DFT results

1. CuCo₃ (R-3m): DFT (PBE) basal-plane ρλ 5.774 10⁻¹⁶ Ω m², c-axis resistivity scaling figure of merit (ρ0λ) 8.836 10⁻¹⁶ Ω m²
2. HfZn₃ (Pm-3m): PET-OMAD-S (machine-learned potential) VRH shear modulus G 51.07 GPa, polycrystalline Young's modulus (Hill) 124.8 GPa, C11 112.7 GPa, C12 55.80 GPa, C44 75.53 GPa, polycrystalline Poisson's ratio ν (Hill average) 0.222